First-principles data

With r2SCAN, with independent particles, we obtain for Pr2NiSn6 (Cmmm) a film's extinction coefficient k at 365 nm of 3.03 and a film's refractive index n at 365 nm of 2.55.

Calculations on Pd₅GeSb (P4/mmm) with r2SCAN, with independent particles yield a film's extinction coefficient k at 365 nm of 2.36 and a film's refractive index n at 365 nm of 1.91.

With r2SCAN with the gap of HSE06, with independent particles, we obtain for Ba₃Cu₂O₅ (barium copper oxide) (Immm) a film's extinction coefficient k at 365 nm of 1.24 and a film's refractive index n at 365 nm of 1.96.

Calculations on AgNbS2 (P63mc) with r2SCAN+rVV10 with the gap of HSE06, with independent particles yield a film's extinction coefficient k at 365 nm of 1.23 and a film's refractive index n at 365 nm of 3.31.

With r2SCAN, with independent particles, we obtain for intermetallic CaTlPb₂ (P4₂/mmc) a film's extinction coefficient k at 365 nm of 2.59 and a film's refractive index n at 365 nm of 0.86.